Simulation summary

r2SCAN+D3(BJ)-ATM run on V₅Mo₄ intermetallic (I4/mmm), (1 1 0) facet, slab thickness = 12.9 Å finished: surface energy = 3.14 J/m²
MVS run on Pt₅Ni₄ intermetallic, (001) film, ≈8-Å-thick layer, film plane {210} in the underlying cubic frame, outermost Ni exchanged for Au finished: net magnetic moment = 0.40 μB per atom
PET-OMat-S (machine-learned potential) run on Ti₄SnC₂P (P-6m2), (11-20) facet, slab thickness = 6.3 Å finished: surface energy = 2.10 J/m²
DFT (r2SCAN) run on Ti5Mo3N4 (Pmm2), neutral N vacancy (next to 5 Mo and 1 Ti), 24-atom cell finished: mean outward shift of the defect site's first shell of neighbours = -0.071 Å, largest shift of a host atom = 0.296 Å
DFT-LDA run on Sr₂AgAl intermetallic (P2₁/m) finished: volume = 29.9 Å³ per atom
DFT (PBEsol) run on SiN2 (Pa-3), (110) surface, 7.9 Å film finished: ionization potential = 5.40 eV
DFT (r2SCAN) run on ZnB2C8N8, neutral C vacancy (site 1 of 2) in a sheet, 19-atom cell (remark: doubtful) finished: electron affinity = 5.53 eV
DFT (PBEsol) run on Sc₃Ir₂Co intermetallic (P-3m1), (10-10) facet, slab thickness = 11.6 Å finished: surface energy = 2.20 J/m²
DFT (PBEsol) run on hafnium vanadium carbide (Hf₃VC₄) (Pm-3m), zirconium-for-hafnium substitution, substitution level 1/12 finished: density of states within about 0.4 eV of the Fermi level = 0.354 states/eV per atom
DFT (r2SCAN) run on La₆SiP₂S₃ (C2/m), neutral silicon self-interstitial, 36-atom simulation cell, with respect to the elemental phases finished: formation energy = 1.57 eV
DFT (r2SCAN) run on TiTaNi2Si2 (Amm2) finished: volume = 13.5 Å³ per atom
HISS run on cobalt nickel telluride (CoNi₂Te₂) (Ibam), (0 1 0) facet, slab thickness = 5.2 Å finished: calculated band gap = 0.00 eV